Relaxed structures from a DFT study of interstitial N near the interface of SiO2 on Si3N4

They can include metastable forms and reference structures, such as a clean host or a free molecule. Learned potentials proposed many of the starting structures, and made any amorphous part.

A periodic cell (H11N82O75Si97, charge +2, net moment 1 μB), relaxed in r2SCAN:
265
Lattice="11.3 0 0 0 11.3 0 0.0291 0.0511 25.4063" pbc="T T T"
O 6.304 10.131 0.119
Si 6.875 8.613 0.22
N 1.8 6.47 0.31
Si 3.212 9.732 0.28
O 10.502 10.585 0.305
O 8.985 5.89 0.387
N 10.721 7.865 0.413
Si 9.648 2.241 0.656
O 4.978 5.934 0.8
N 4.188 8.366 0.799
O 11.087 2.951 0.931
N 1.672 9.27 0.852
Si 1.155 2.014 1.051
Si 6.102 4.804 1.068
N 3.774 11.146 1.069
N 8.306 3.076 1.242
Si 3.476 3.824 1.303
Si 5.505 10.906 1.252
Si 10.023 6.615 1.384
N 6.261 1.035 1.584
O 2.549 2.544 1.684
N 5.084 3.513 1.717
N 9.274 0.865 1.842
N 6.639 7.966 1.828
Si 1.548 6.141 1.93
Si 10.629 11.113 1.857
Si 7.771 1.578 2.031
N 11.221 5.522 1.985
N 0.663 0.891 2.222
N 2.728 4.97 2.316
N 7.108 5.268 2.421
Si 5.033 8.416 2.351
Si 1.31 9.196 2.545
Si 5.521 2.152 2.696
Si 8.035 3.871 2.734
N 10.984 9.768 2.847
N 5.207 10.053 2.784
Si 7.409 6.907 2.912
N 9.159 7.08 2.917
H 10.275 9.044 2.897
Si 3.757 11.017 2.856
N 1.496 7.549 3.047
N 7.089 2.534 3.382
Si 10.989 4.64 3.425
H 3.697 6.835 3.458
N 2.381 10.19 3.491
N 4.304 1.265 3.601
N 0.875 3.45 3.744
N 9.475 3.9 3.694
N 4.443 7.478 3.688
H 9.692 1.505 3.826
Si 0.699 1.717 3.818
Si 2.392 4.253 3.824
N 10.452 1.349 4.472
Si 9.704 6.763 4.544
N 11.189 6.013 4.644
N 6.884 7.235 4.598
N 2.446 5.685 4.706
Si 1.377 6.939 4.688
N 1.947 1.156 4.896
N 3.435 3.527 4.979
Si 3.525 1.86 5.058
Si 1.893 10.725 5.069
H 7.422 2.38 5.187
Si 5.267 7.174 5.157
N 8.556 5.529 5.294
Si 9.059 3.896 5.386
N 0.33 10.405 5.663
Si 10.288 0.317 5.764
N 8.066 2.651 5.945
Si 3.315 4.99 5.935
N 9.28 7.802 5.864
N 4.873 5.665 6.04
Si 7.827 6.856 5.994
N 1.872 7.731 6.176
N 3.101 10.16 6.197
H 10.912 4.924 6.272
N 8.925 10.698 6.28
H 5.604 10.652 6.407
N 5.104 8.278 6.53
N 4.233 1.519 6.609
N 10.201 4.267 6.599
Si 3.38 8.543 6.744
Si 9.309 9.113 6.913
Si 4.326 11.125 6.923
N 10.741 0.869 7.294
N 2.268 5.211 7.332
N 7.013 6.578 7.446
Si 0.362 10.647 7.36
Si 7.473 2.494 7.544
Si 5.796 5.294 7.452
N 6.082 3.57 7.622
Si 1.837 6.837 7.705
N 7.722 9.189 7.776
Si 8.009 10.928 7.771
N 6.807 0.885 7.914
Si 6.347 8.179 7.87
Si 4.692 2.558 7.968
N 10.762 9.308 7.964
N 1.629 0.208 8.134
N 0.552 3.186 8.247
Si 10.23 3.826 8.249
N 3.188 7.723 8.286
Si 0.523 1.499 8.401
N 8.917 2.75 8.518
Si 1.943 4.097 8.557
N 3.219 3.06 8.692
N 4.232 10.848 8.664
N 4.902 5.573 8.877
N 0.603 6.97 8.924
Si 5.667 0.392 9.218
N 8.873 11.23 9.229
Si 0.243 8.618 9.309
Si 4.318 7.09 9.418
Si 2.599 10.922 9.396
N 5.627 8.221 9.479
Si 9.406 1.522 9.641
N 5.065 1.896 9.615
N 10.214 4.912 9.563
H 5.359 5.088 9.644
N 1.706 9.527 9.869
N 11.102 1.321 9.983
N 1.741 4.849 10.123
H 9.382 4.871 10.137
Si 3.473 2.195 10.157
Si 0.259 5.769 10.184
N 6.458 10.735 10.347
N 2.398 0.955 10.612
Si 8.056 11.239 10.732
N 10.912 8.691 10.9
Si 5.862 9.22 10.879
N 3.889 6.609 11.025
N 8.477 1.634 11.061
H 8.806 7.05 11.084
Si 2.947 5.19 11.283
Si 0.654 0.871 11.394
N 3.573 3.436 11.48
Si 1.181 9.223 11.479
N 11.203 6.249 11.826
Si 9.995 7.544 11.792
O 7.026 8.826 11.973
N 4.469 9.296 11.954
Si 3.78 7.75 12.34
N 0.977 10.693 12.288
N 8.722 10.784 12.271
N 2.042 8.017 12.408
N 3.955 2.845 12.503
Si 9.152 1.186 12.561
N 10.854 1.642 12.644
O 2.283 5.392 12.749
Si 1.181 6.596 12.943
O 5.518 4.774 13.002
Si 7.438 10.006 13.068
N 6.119 11.21 13.171
N 9.672 8.151 13.353
Si 4.637 10.354 13.405
H 10.251 8.957 13.571
O 3.246 11.161 13.617
N 4.668 7.136 13.743
O 8.208 1.6 13.827
Si 4.764 3.627 13.922
Si 6.02 6.058 13.897
O 7.49 6.76 13.859
Si 1.684 10.746 13.851
Si 6.688 1.16 14.239
Si 0.198 1.928 14.202
O 1.386 3.035 14.245
O 5.774 2.467 14.31
O 0.866 6.824 14.519
Si 8.452 7.932 14.533
O 0.875 0.537 14.684
O 1.469 9.39 14.674
N 7.592 9.414 14.678
N 4.88 9.59 14.955
O 3.662 3.857 15.079
O 10.402 2.334 15.3
O 6.151 5.19 15.284
Si 4.509 7.964 15.267
Si 1.511 7.991 15.475
Si 2.237 3.264 15.635
O 6.586 0.426 15.68
Si 6.346 10.11 15.747
O 3.045 7.641 15.83
O 9.108 7.71 15.983
O 5.622 7.394 16.322
O 2.397 1.81 16.365
O 1.439 4.314 16.592
Si 6.278 5.95 16.725
Si 10.258 1.999 16.881
O 10.418 5.705 16.878
O 0.788 8.169 16.892
O 8.744 1.554 17.132
O 0.051 0.907 17.325
O 7.761 6.072 17.348
Si 9.25 6.744 17.273
O 6.153 9.823 17.337
Si 1.651 0.817 17.471
Si 0.134 4.638 17.54
O 1.942 10.499 17.505
O 5.392 5.068 17.696
O 10.565 3.306 17.757
Si 1.181 9.182 18.12
O 4.607 2.744 18.362
Si 7.941 1.755 18.518
O 7.209 3.203 18.532
O 6.833 0.636 18.683
Si 5.737 3.859 18.709
O 9.611 7.469 18.684
O 11.052 9.651 18.721
Si 5.823 10.709 18.671
O 4.368 0.11 18.776
O 2.221 1.469 18.841
O 0.542 5.178 18.987
Si 3.805 1.583 19.168
O 2.053 8.332 19.21
Si 9.943 8.813 19.556
O 9.01 1.494 19.694
O 8.534 9.56 19.785
O 6.007 9.819 20.014
O 5.708 4.59 20.142
O 3.838 6.541 20.215
Si 2.51 7.443 20.508
Si 0.742 4.975 20.578
O 3.95 2.087 20.694
O 1.844 3.794 20.731
Si 7.368 9.828 20.896
O 1.345 6.422 21.038
Si 4.841 5.583 21.078
O 10.596 8.722 21.051
Si 8.957 0.983 21.229
O 10.658 4.542 21.357
Si 3.142 3.22 21.516
O 7.665 11.314 21.519
O 10.24 0.057 21.568
O 2.911 8.467 21.711
O 8.952 2.394 22.033
O 4 4.52 21.981
O 5.819 6.494 21.967
O 7.299 8.688 22.045
Si 10.837 9.957 22.107
O 1.116 10.265 22.339
Si 10.035 3.518 22.486
O 2.662 2.428 22.817
Si 6.826 7.366 22.87
Si 2.192 9.216 22.935
O 11.271 2.629 23.015
O 8.109 6.454 23.285
O 10.125 9.47 23.476
Si 1.401 2.898 23.671
O 9.331 4.273 23.749
O 1.438 4.585 23.74
O 1.274 8.153 23.763
O 3.678 6.532 23.98
O 3.222 9.832 24.043
Si 8.329 5.335 24.444
N 6.118 7.756 24.39
Si 2.536 5.486 24.541
H 9.566 1.75 24.714
O 1.507 1.847 24.909
O 6.903 4.761 25.021
Si 4.694 7.159 25.113
Si 9.959 9.266 25.057
O 3.36 4.228 25.164
Si 1.077 7.989 25.349
O 8.449 8.875 25.356

A periodic cell (H11N82O75Si97, charge +1), relaxed in HSE06:
265
Lattice="11.3 0 0 0 11.3 0 0.0291 0.0511 25.4063" pbc="T T T"
O 6.299 10.144 0.125
Si 6.864 8.624 0.231
N 1.787 6.476 0.333
Si 3.214 9.736 0.292
O 10.49 10.593 0.326
O 9.005 5.897 0.37
N 10.717 7.876 0.428
Si 9.636 2.261 0.694
O 4.986 5.925 0.795
N 4.189 8.373 0.8
O 11.086 2.957 0.944
N 1.675 9.275 0.864
Si 1.154 2.032 1.065
Si 6.122 4.806 1.085
N 3.778 11.152 1.072
N 8.304 3.104 1.295
Si 3.48 3.84 1.321
Si 5.511 10.917 1.267
Si 10.01 6.625 1.403
N 6.274 1.042 1.61
O 2.552 2.558 1.69
N 5.088 3.521 1.723
N 9.269 0.884 1.836
N 6.623 7.97 1.821
Si 10.619 11.136 1.879
N 11.205 5.522 2.003
Si 1.525 6.145 1.954
Si 7.779 1.603 2.074
N 0.676 0.892 2.218
N 2.717 4.978 2.326
N 7.106 5.29 2.433
Si 5.029 8.427 2.358
Si 1.301 9.204 2.557
Si 5.522 2.161 2.707
Si 8.032 3.9 2.8
N 5.202 10.065 2.787
Si 7.394 6.932 2.94
N 9.148 7.116 2.893
H 10.273 9.06 2.924
N 10.982 9.781 2.851
Si 3.752 11.026 2.859
N 1.473 7.556 3.062
N 7.075 2.55 3.412
Si 10.978 4.632 3.45
H 3.624 6.898 3.463
N 2.379 10.195 3.496
N 4.3 1.273 3.601
N 0.871 3.438 3.739
N 9.489 3.863 3.739
N 4.399 7.505 3.681
Si 0.703 1.707 3.817
Si 2.375 4.249 3.828
H 9.723 1.881 4.085
N 10.463 1.303 4.448
Si 9.65 6.728 4.525
N 11.157 6.01 4.644
N 6.826 7.389 4.572
N 2.411 5.68 4.709
Si 1.339 6.931 4.699
N 1.955 1.153 4.892
N 3.427 3.533 4.98
Si 3.524 1.865 5.057
N 8.435 5.563 5.12
Si 5.245 7.224 5.14
Si 1.888 10.729 5.076
H 7.446 2.45 5.195
Si 9.037 4.032 5.451
N 0.321 10.421 5.662
Si 10.28 0.323 5.768
N 9.257 7.792 5.84
Si 3.308 5.002 5.927
Si 7.782 6.86 5.913
N 8.09 2.705 5.956
N 4.86 5.686 6.012
N 1.858 7.717 6.189
N 3.082 10.155 6.208
N 8.923 10.694 6.277
H 10.835 5.029 6.373
H 5.595 10.647 6.404
N 5.068 8.289 6.545
N 4.23 1.514 6.606
N 10.17 4.321 6.662
Si 3.357 8.538 6.76
Si 9.286 9.093 6.883
Si 4.315 11.119 6.918
N 10.718 0.852 7.318
N 2.273 5.201 7.336
Si 5.792 5.303 7.413
N 6.999 6.583 7.396
Si 0.337 10.635 7.362
Si 7.487 2.506 7.539
N 6.081 3.575 7.612
Si 1.832 6.819 7.711
Si 6.334 8.17 7.836
N 7.702 9.188 7.75
Si 8.001 10.918 7.754
N 6.805 0.886 7.904
Si 4.707 2.554 7.958
N 10.747 9.287 7.953
N 1.616 0.19 8.123
Si 10.246 3.807 8.247
N 0.574 3.156 8.284
N 3.168 7.717 8.3
Si 0.521 1.484 8.408
N 8.921 2.734 8.53
Si 1.947 4.079 8.552
N 3.237 3.06 8.686
N 4.224 10.847 8.66
N 4.909 5.575 8.851
N 0.594 6.951 8.925
Si 5.668 0.387 9.2
N 8.857 11.204 9.22
Si 0.233 8.6 9.293
Si 4.322 7.081 9.399
Si 2.591 10.914 9.377
N 5.628 8.212 9.462
Si 9.408 1.489 9.617
N 5.069 1.887 9.607
N 10.234 4.869 9.598
H 5.382 5.091 9.607
N 1.697 9.519 9.855
N 11.092 1.272 9.983
Si 3.473 2.182 10.133
N 1.759 4.848 10.116
H 9.428 4.778 10.198
Si 0.266 5.747 10.181
N 6.447 10.73 10.342
N 2.391 0.948 10.596
Si 8.048 11.225 10.717
N 10.921 8.669 10.897
Si 5.869 9.206 10.854
N 8.482 1.61 11.046
N 3.915 6.59 11.015
H 8.821 7.018 11.085
Si 2.958 5.184 11.265
Si 0.659 0.844 11.374
N 3.582 3.421 11.468
Si 1.188 9.204 11.46
N 11.222 6.235 11.831
Si 10.011 7.519 11.786
O 7.036 8.812 11.948
N 4.488 9.269 11.948
Si 3.796 7.727 12.324
N 0.992 10.672 12.275
N 8.725 10.766 12.255
N 2.062 8.007 12.395
Si 9.159 1.162 12.537
N 3.971 2.835 12.477
N 10.862 1.609 12.634
O 2.306 5.389 12.737
Si 1.202 6.59 12.929
O 5.534 4.753 13.008
Si 7.446 9.984 13.045
N 6.129 11.184 13.159
N 9.676 8.134 13.344
Si 4.652 10.324 13.385
H 10.245 8.947 13.553
O 3.266 11.135 13.598
N 4.682 7.117 13.737
O 8.212 1.585 13.801
Si 1.705 10.728 13.827
Si 4.772 3.601 13.907
Si 6.029 6.039 13.896
O 7.497 6.739 13.858
Si 6.7 1.14 14.213
Si 0.203 1.898 14.187
O 1.368 3.025 14.248
O 5.779 2.441 14.294
O 0.893 6.822 14.507
Si 8.458 7.916 14.52
O 0.912 0.525 14.666
O 1.492 9.383 14.664
N 7.598 9.395 14.66
N 4.893 9.571 14.939
O 3.663 3.822 15.057
O 10.4 2.278 15.285
O 6.159 5.176 15.285
Si 4.526 7.947 15.252
Si 1.535 7.987 15.462
Si 2.233 3.255 15.623
O 6.606 0.411 15.656
Si 6.355 10.099 15.722
O 3.065 7.633 15.821
O 9.106 7.698 15.975
O 5.633 7.38 16.314
O 2.391 1.812 16.371
O 1.449 4.316 16.578
Si 6.289 5.939 16.719
Si 10.266 1.983 16.869
O 10.429 5.713 16.885
O 0.819 8.172 16.881
O 8.755 1.55 17.142
O 0.059 0.902 17.334
O 7.77 6.063 17.343
Si 9.252 6.743 17.27
O 6.153 9.828 17.316
Si 1.658 0.815 17.478
Si 0.144 4.635 17.525
O 1.946 10.5 17.52
O 10.572 3.305 17.716
O 5.411 5.056 17.693
Si 1.194 9.174 18.121
O 4.62 2.749 18.392
Si 7.953 1.749 18.526
O 7.219 3.194 18.55
O 6.848 0.628 18.669
Si 5.753 3.861 18.721
O 9.601 7.47 18.681
O 11.063 9.624 18.724
Si 5.835 10.707 18.655
O 4.386 0.116 18.776
O 2.237 1.465 18.842
O 0.551 5.146 18.978
Si 3.816 1.58 19.181
O 2.069 8.33 19.209
Si 9.944 8.805 19.563
O 9.015 1.486 19.703
O 8.538 9.554 19.787
O 6.019 9.817 19.994
O 5.73 4.612 20.139
O 3.842 6.545 20.226
Si 2.512 7.443 20.513
Si 0.747 4.963 20.57
O 3.944 2.074 20.709
O 1.857 3.795 20.731
Si 7.369 9.824 20.892
O 1.341 6.418 21.01
Si 4.851 5.589 21.082
O 10.586 8.72 21.06
Si 8.963 0.976 21.238
O 10.664 4.533 21.341
Si 3.147 3.219 21.525
O 7.666 11.311 21.512
O 10.236 0.044 21.577
O 2.893 8.461 21.72
O 8.968 2.388 22.033
O 4.019 4.512 21.966
O 5.817 6.503 21.97
O 7.286 8.689 22.038
Si 10.832 9.947 22.127
O 1.111 10.252 22.341
Si 10.04 3.524 22.487
O 2.661 2.444 22.828
Si 6.819 7.374 22.882
O 11.281 2.654 23.021
Si 2.185 9.212 22.954
O 8.097 6.46 23.286
O 10.129 9.473 23.496
Si 1.406 2.926 23.69
O 9.318 4.293 23.719
O 1.448 4.606 23.744
O 1.272 8.154 23.783
O 3.672 6.539 24.003
O 3.212 9.839 24.05
Si 8.33 5.345 24.448
N 6.11 7.77 24.391
Si 2.532 5.5 24.573
H 9.541 1.816 24.735
O 1.51 1.878 24.921
O 6.915 4.763 25.029
Si 4.699 7.162 25.13
Si 9.953 9.275 25.083
O 3.347 4.235 25.18
O 8.438 8.883 25.35
Si 1.071 7.997 25.372

A periodic cell (H11N82O75Si97, net moment 1 μB), relaxed in HSE06:
265
Lattice="11.3 0 0 0 11.3 0 0.0291 0.0511 25.4063" pbc="T T T"
O 6.299 10.143 0.127
Si 6.864 8.624 0.235
N 1.786 6.475 0.335
Si 3.215 9.733 0.295
O 10.489 10.594 0.325
O 9.003 5.902 0.372
N 10.716 7.874 0.428
Si 9.634 2.261 0.694
O 4.988 5.924 0.794
N 4.19 8.371 0.803
O 11.085 2.956 0.937
N 1.675 9.273 0.863
Si 1.152 2.031 1.064
Si 6.123 4.805 1.087
N 3.778 11.15 1.07
N 8.304 3.107 1.296
Si 3.479 3.839 1.32
Si 5.51 10.917 1.27
Si 10.008 6.626 1.41
N 6.273 1.044 1.606
O 2.553 2.554 1.683
N 5.088 3.52 1.72
N 9.264 0.882 1.828
N 6.624 7.969 1.823
Si 10.617 11.137 1.881
N 11.202 5.521 2.004
Si 1.522 6.144 1.958
Si 7.776 1.606 2.073
N 0.673 0.892 2.214
N 2.712 4.973 2.322
N 7.106 5.29 2.433
Si 5.03 8.426 2.365
Si 1.301 9.204 2.559
Si 5.519 2.161 2.707
Si 8.032 3.902 2.804
N 10.98 9.779 2.846
N 5.202 10.066 2.786
Si 7.392 6.932 2.949
N 9.146 7.12 2.895
H 10.27 9.061 2.931
Si 3.751 11.028 2.862
N 1.47 7.556 3.062
N 7.072 2.551 3.408
Si 10.975 4.634 3.458
H 3.617 6.906 3.471
N 2.378 10.196 3.493
N 4.298 1.274 3.597
N 0.868 3.437 3.734
N 9.486 3.864 3.742
N 4.4 7.504 3.683
Si 0.701 1.705 3.821
Si 2.374 4.248 3.83
H 9.727 1.905 4.103
N 10.457 1.297 4.439
Si 9.648 6.731 4.532
N 11.155 6.013 4.643
N 6.821 7.393 4.573
N 2.413 5.682 4.701
Si 1.34 6.933 4.707
N 1.956 1.151 4.884
N 3.424 3.533 4.977
Si 3.523 1.865 5.063
N 8.429 5.569 5.112
Si 1.888 10.727 5.081
H 7.436 2.453 5.203
Si 5.24 7.222 5.151
Si 9.027 4.037 5.459
N 0.317 10.425 5.655
Si 10.274 0.326 5.771
N 9.255 7.793 5.842
Si 3.301 5.004 5.932
Si 7.777 6.864 5.918
N 8.084 2.708 5.957
N 4.857 5.683 6.008
N 1.858 7.718 6.189
N 3.083 10.149 6.203
N 8.918 10.694 6.275
H 10.823 5.038 6.389
H 5.592 10.645 6.382
N 5.065 8.288 6.549
N 4.231 1.51 6.598
N 10.155 4.33 6.667
Si 3.354 8.536 6.775
Si 9.286 9.097 6.889
Si 4.319 11.116 6.914
N 10.719 0.862 7.311
N 2.255 5.199 7.322
Si 5.784 5.293 7.419
N 6.993 6.577 7.394
Si 0.337 10.647 7.358
Si 7.475 2.501 7.544
N 6.07 3.566 7.604
Si 1.824 6.816 7.717
N 7.697 9.183 7.747
Si 6.327 8.163 7.849
Si 7.994 10.916 7.757
N 6.801 0.879 7.895
N 10.742 9.304 7.947
Si 4.685 2.549 7.972
N 1.619 0.2 8.106
N 0.565 3.165 8.276
Si 10.239 3.808 8.253
N 3.166 7.705 8.305
Si 0.527 1.496 8.406
N 8.916 2.73 8.527
Si 1.945 4.083 8.561
N 4.226 10.836 8.647
N 3.222 3.049 8.681
N 4.898 5.566 8.844
N 0.567 6.976 8.902
Si 5.659 0.386 9.2
N 8.853 11.201 9.218
Si 0.236 8.621 9.289
Si 4.31 7.058 9.424
Si 2.594 10.942 9.374
N 5.621 8.197 9.467
Si 9.409 1.486 9.616
N 5.065 1.882 9.595
N 10.224 4.881 9.588
H 5.286 5.015 9.6
N 1.7 9.536 9.845
N 11.093 1.272 9.975
N 1.744 4.897 10.082
Si 3.497 2.246 10.202
H 9.4 4.835 10.168
Si 0.262 5.765 10.163
N 6.443 10.723 10.337
N 2.395 0.962 10.576
Si 8.042 11.224 10.718
N 10.926 8.692 10.89
Si 5.87 9.195 10.859
N 8.482 1.607 11.043
N 3.898 6.56 11.027
H 8.823 7.051 11.052
Si 2.944 5.107 11.283
Si 0.686 0.862 11.361
N 3.544 3.469 11.416
Si 1.2 9.217 11.455
N 11.212 6.255 11.811
Si 10.011 7.538 11.766
O 7.053 8.811 11.937
N 4.501 9.239 11.96
Si 3.799 7.691 12.33
N 0.997 10.686 12.266
N 8.729 10.766 12.253
N 2.063 8.02 12.401
Si 9.164 1.164 12.533
N 3.956 2.749 12.469
N 10.867 1.619 12.625
O 2.278 5.4 12.742
Si 1.192 6.6 12.915
Si 7.455 9.977 13.043
O 5.556 4.704 13.057
N 6.136 11.167 13.168
N 9.674 8.132 13.331
Si 4.661 10.303 13.388
H 10.243 8.939 13.557
O 3.27 11.097 13.608
O 8.211 1.582 13.793
Si 4.725 3.487 13.809
O 7.496 6.726 13.808
N 4.689 7.087 13.757
Si 1.702 10.733 13.817
Si 6.036 5.991 13.917
Si 6.7 1.133 14.22
Si 0.207 1.917 14.175
O 1.334 3.07 14.269
O 5.771 2.411 14.363
O 0.865 6.836 14.497
Si 8.451 7.885 14.492
O 0.937 0.554 14.653
O 1.433 9.402 14.668
N 7.606 9.37 14.655
N 4.904 9.556 14.948
O 3.686 3.813 15.039
O 10.386 2.257 15.275
O 6.258 5.219 15.338
Si 4.522 7.934 15.256
Si 1.512 7.999 15.445
Si 2.257 3.279 15.603
O 6.648 0.382 15.66
Si 6.371 10.079 15.715
O 3.042 7.657 15.804
O 9.095 7.654 15.952
O 2.395 1.832 16.369
O 5.594 7.391 16.368
O 1.476 4.337 16.585
Si 6.298 5.972 16.759
Si 10.279 1.974 16.857
O 10.419 5.7 16.899
O 0.811 8.178 16.881
O 8.77 1.548 17.154
O 0.069 0.891 17.326
Si 9.254 6.747 17.277
O 6.178 9.823 17.32
O 7.76 6.117 17.436
Si 1.671 0.821 17.456
Si 0.161 4.633 17.514
O 1.966 10.504 17.508
O 10.603 3.293 17.705
O 5.417 5.068 17.72
Si 1.208 9.182 18.107
O 4.637 2.746 18.401
Si 7.965 1.752 18.53
O 7.233 3.197 18.562
Si 5.851 10.705 18.647
O 6.861 0.63 18.685
Si 5.765 3.864 18.724
O 9.642 7.494 18.672
O 11.09 9.65 18.737
O 4.402 0.113 18.778
O 2.248 1.457 18.833
O 0.551 5.143 18.977
Si 3.824 1.576 19.175
O 2.079 8.331 19.202
Si 9.969 8.822 19.56
O 9.024 1.49 19.713
O 8.559 9.562 19.795
O 6.033 9.816 19.993
O 5.738 4.6 20.156
O 3.847 6.543 20.227
Si 2.516 7.443 20.504
Si 0.747 4.964 20.564
O 3.939 2.068 20.708
O 1.852 3.792 20.735
Si 7.38 9.825 20.891
O 1.346 6.417 21.006
Si 4.854 5.584 21.082
O 10.603 8.729 21.062
Si 8.968 0.978 21.244
O 10.664 4.537 21.344
Si 3.145 3.216 21.521
O 7.675 11.309 21.522
O 10.245 0.052 21.591
O 2.892 8.46 21.717
O 8.968 2.39 22.042
O 4.014 4.511 21.966
O 5.815 6.502 21.975
O 7.291 8.687 22.036
Si 10.84 9.952 22.132
O 1.118 10.258 22.354
Si 10.042 3.528 22.489
O 2.662 2.445 22.829
Si 6.819 7.375 22.882
O 11.283 2.657 23.021
Si 2.189 9.207 22.955
O 8.097 6.461 23.288
O 10.133 9.471 23.498
Si 1.408 2.927 23.69
O 9.322 4.298 23.722
O 1.448 4.607 23.747
O 1.274 8.15 23.784
O 3.672 6.54 24.006
O 3.218 9.83 24.052
N 6.111 7.771 24.392
Si 8.331 5.347 24.452
Si 2.533 5.501 24.576
H 9.535 1.82 24.732
O 1.508 1.877 24.919
O 6.916 4.762 25.029
Si 4.7 7.163 25.133
Si 9.954 9.275 25.086
O 3.349 4.235 25.179
O 8.437 8.885 25.348
Si 1.07 7.995 25.373
